{"formula": "Mn2ZnAl", "sg": "P4/mmm", "xc": "r²SCAN", "shear modulus [GPa]": 62.7, "Young's modulus [GPa]": 151, "Poisson ratio": 0.21, "density [g/cm³]": 5.95, "hydrostatic bulk modulus [GPa]": 85.2, "universal anisotropy index": 1.9}
{"formula": "CuNi2Mn3(PO4)6", "sg": "P1", "xc": "r2SCAN+U", "electrons per atom (filled shells, P 3p)": 1.0, "band centre from the valence band top (filled shells, P 3p) [eV]": -6.00, "electrons per atom (filled shells, O 2p)": 5.0, "band centre from the valence band top (filled shells, O 2p) [eV]": -3.87}
{"formula": "Sc3Ni2Zn9", "sg": "Immm", "xc": "r²SCAN", "permittivity at 633 nm (ε1)": -7.5, "permittivity at 633 nm (ε2)": 15}
{"formula": "As1 Hg1 Sb1 Sr2", "sg": "Cmc21", "xc": "r2SCAN+rVV10 shifted to the HSE06 gap", "refractive index at 589 nm (along a)": 4.28, "refractive index at 589 nm (along b)": 3.58, "refractive index at 589 nm (along c)": 3.92}
{"formula": "Ba1 O12 Rh4 Sb2", "sg": "I4/m", "xc": "r²SCAN", "electrons per atom (filled shells, Ba 5p)": 5.9, "band centre from the valence band top (filled shells, Ba 5p) [eV]": -12.79, "electrons per atom (filled shells, Rh 4d)": 7.3, "band centre from the valence band top (filled shells, Rh 4d) [eV]": -2.50, "electrons per atom (filled shells, Sb 5s)": 0.8, "band centre from the valence band top (filled shells, Sb 5s) [eV]": -9.10}
{"formula": "Tl3La2YS6", "sg": "C2/m", "xc": "r2SCAN+rVV10", "distance to the next valence band [eV]": 1.04}
{"formula": "TlAg2AsSe4", "sg": "I222", "xc": "r2SCAN+rVV10", "field gradient Vzz (Tl) [×10²¹ V/m²]": -1.59, "field gradient's asymmetry (Tl)": 0.93, "field gradient Vzz (Ag) [×10²¹ V/m²]": -11.1, "field gradient's asymmetry (Ag)": 0.47, "field gradient Vzz (As) [×10²¹ V/m²]": -0.99, "field gradient's asymmetry (As)": 0.50}
{"formula": "Cu1 P1 Y2", "sg": "Amm2", "xc": "r²SCAN", "field gradient Vzz (Cu) [×10²¹ V/m²]": -2.52, "field gradient's asymmetry (Cu)": 0.41, "quadrupole coupling size (Cu) [MHz]": 13.4, "highest NQR line (Cu) [MHz]": 6.89, "field gradient Vzz (P) [×10²¹ V/m²]": -2.45, "field gradient's asymmetry (P)": 0.06}
{"formula": "Rh4 Si1 Zn2 Zr1", "sg": "P4/mmm", "xc": "r²SCAN", "plasma frequency [eV]": 3.35, "rms Fermi velocity [×10⁵ m/s]": 5.62, "resistivity times mean free path [×10⁻¹⁶ Ω m²]": 26.6, "lowest plasma frequency [eV]": 2.97, "highest plasma frequency [eV]": 4.02, "resistivity times mean free path along best axis [×10⁻¹⁶ Ω m²]": 16.5}
{"formula": "ScPd4Ga2Al", "sg": "R-3m", "xc": "r²SCAN", "electrons per atom (filled shells, Sc 3d)": 1.7, "band centre from the Fermi level (filled shells, Sc 3d) [eV]": -2.94, "electrons per atom (filled shells, Pd 4d)": 9.3, "band centre from the Fermi level (filled shells, Pd 4d) [eV]": -3.81, "electrons per atom (filled shells, Ga 4s)": 1.1, "band centre from the Fermi level (filled shells, Ga 4s) [eV]": -7.28}
{"formula": "As2 In1 Li1 Rb2", "sg": "Ibam", "xc": "r2SCAN+rVV10 shifted to the HSE06 gap", "calculated onset above band gap [eV]": 0.21, "onset of direct absorption at 10 per μm [eV]": 2.32, "direct absorption at 589 nm [per μm]": 4.7, "efficiency of an ideal solar cell 0.5 μm thick by direct absorption [%]": 25.5}
{"formula": "Cu2 Ge1 In1", "sg": "P21/m", "xc": "r²SCAN", "interband ε2 (0.5 eV)": 73, "interband ε2 (0.75 eV)": 47, "interband ε2 (1 eV)": 37, "interband ε2 (1.25 eV)": 38, "interband ε2 (1.5 eV)": 32, "interband ε2 (2 eV)": 23}
{"formula": "Ga1 Te4 V2", "sg": "C2/m", "xc": "r2SCAN+rVV10", "states at the Fermi level per eV per atom of its element (Ga 4s)": 0.30, "states at the Fermi level per eV per atom of its element (Ga 4p)": 0.055, "states at the Fermi level per eV per atom of its element (V 3d)": 0.55, "states at the Fermi level per eV per atom of its element (Te 5s)": 0.016, "states at the Fermi level per eV per atom of its element (Te 5p)": 0.19}
{"formula": "Rh1 Sc2 Zn16", "sg": "R3m", "xc": "r²SCAN", "mean Bader basin volume (Sc) [Å³]": 12.8, "mean Bader basin volume (Rh) [Å³]": 18.7, "mean Bader basin volume (Zn) [Å³]": 14.9}
{"formula": "Cs3CePm2S6", "sg": "C2/m", "xc": "HSE06", "remark": "4f levels left out", "calculated band gap [eV]": 2.75}
{"formula": "Bi1 Ca12 Pd6", "sg": "Im-3", "xc": "r²SCAN", "interband ε2 (3 eV)": 5.9, "interband ε2 (5 eV)": 3.8}